Calculated properties

Within PBEsol+D3(BJ), triclinic Hg4Zn4SeSTe6 [P1, no. 1] (remark: doubtful: it includes the strain energy of another functional's geometry) is found to have a heat of formation of -0.16 eV/atom.
In2Ag12AlGa [I4/mmm] was studied in GGA-PBEsol, where its heat of formation equals -0.06 eV/atom.
orthorhombic Nb$_{2}$TiVS$_{8}$ [Cmmm, orthorhombic] was studied in AM05 (remark: doubtful: it includes the strain energy of another functional's geometry), where its heat of formation equals -0.98 eV/atom.
Within DFT-LDA, 2H-MoSSe (remark: doubtful: it includes the strain energy of another functional's geometry) is found to have a heat of formation of -0.91 eV/atom.
Within MS0, Cu2ZrSTe2 [C2/m] (remark: doubtful: it includes the strain energy of another functional's geometry) is found to have a heat of formation of -0.70 eV/atom.
Within PET-OMat-S (machine-learned potential), monoclinic Ni$_{3}$Ag$_{6}$In$_{2}$ [C2/m, monoclinic] is found to have a heat of formation of 0.08 eV/atom.
Within SevenNet-0 (machine-learned potential), monoclinic CoCu$_{2}$ [P2/m, monoclinic] is found to have a heat of formation of 0.15 eV/atom.
Hf3Zr3Al2C2 [Cm] was studied in r2SCAN+SOC (remark: doubtful: it includes the strain energy of another functional's geometry), where its heat of formation equals -0.71 eV/atom.
Within MACE-MPA-0 (machine-learned potential), orthorhombic Co$_{6}$Cu$_{2}$AgAl$_{6}$ [Fmmm, orthorhombic] (remark: doubtful: it relaxed to a cell whose proportions differ from the given one's by over 8%) is found to have a heat of formation of -0.25 eV/atom.
MgLi2SiSe2S2 [C2] was studied in HSE, where its heat of formation equals -1.18 eV/atom.
trigonal Mg$_{2}$ScPd$_{2}$ [P$\bar{3}$m1, trigonal] was studied in PET-OMAD-S (machine-learned potential), where its heat of formation equals -0.61 eV/atom.
Within SCAN, Sr4TaSbN2O6 [Amm2] (remark: doubtful: it includes the strain energy of another functional's geometry) is found to have a heat of formation of -2.46 eV/atom.